{"formula": "Al2B3P4Sb", "sg": "R3m", "xc": "r2SCANh", "calculated smallest direct gap [eV]": 1.802}
{"formula": "LiRb2TeF", "sg": "P4/mmm", "xc": "r²SCAN", "calculated smallest direct gap [eV]": 1.431}
{"formula": "silver(I) dicyanamide", "sg": "Cmcm", "xc": "RS-DDH", "calculated smallest direct gap [eV]": 4.994}
{"formula": "Sc4C3", "sg": "I-43d", "xc": "HISS", "calculated smallest direct gap [eV]": 1.385}
{"formula": "rock salt lead monoselenide", "case": "+1.5% [110]/[001] shear strain", "xc": "GGA-PBEsol", "remark": "doubtful: the gap is so narrow that the bands may be crossed or inverted", "calculated smallest direct gap [eV]": 0.168, "lab value": "unstrained PbSe (rocksalt, Fm-3m): smallest direct gap = 0.29 eV (300 K, direct)"}
{"formula": "MgZn4Se5", "sg": "R3m", "xc": "evGW0@PBEsol", "calculated smallest direct gap [eV]": 2.554}
{"formula": "Mg3ZnO4", "sg": "Pmmm", "case": "P = 16 GPa", "xc": "DD-r2SCANH", "calculated smallest direct gap [eV]": 7.794}
{"formula": "Mg2ZnCdSe4", "sg": "Cm", "case": "+3% equibiaxial strain in (010), other strain components zero", "xc": "HISS", "calculated smallest direct gap [eV]": 2.683}
{"formula": "scheelite calcium wolframate", "xc": "HSE", "calculated smallest direct gap [eV]": 5.590}
{"formula": "Cd2HgSe3", "sg": "Imm2", "xc": "DD-r2SCANH", "calculated smallest direct gap [eV]": 1.030}
{"formula": "BaCaGa4O8", "sg": "Imm2", "case": "P = 5 GPa", "xc": "HSE", "calculated smallest direct gap [eV]": 5.062}
{"formula": "Sn2Pb3Se2Te3", "sg": "R3m", "case": "uniaxially strained by -2.4% along [1-100]", "xc": "optB88-vdW", "remark": "doubtful: the gap is so narrow that the bands may be crossed or inverted", "calculated smallest direct gap [eV]": 0.308}